HfSn$_{15}$S$_{32}$ in R-3m / r²SCANh / net magnetic moment 0.00 μB per atom
AcSiSe$_{3}$ in P2$_{1}$/c / r²SCAN+rVV10 / density 5.93 g/cm³ / energy above competing phases -91 meV/atom / cohesive energy 4.85 eV/atom
Cu16Mg7MnSn8Te32 in I-42m / DFT-HSE06 / calculated band gap 0.86 eV
Mn$_{2}$Ni$_{5}$Ge in Pbam, (041) face / learned potential, on a structure that it relaxed and DFT didn't / adsorption energy of O by a learned potential, on a structure that it relaxed and DFT didn't -0.24 eV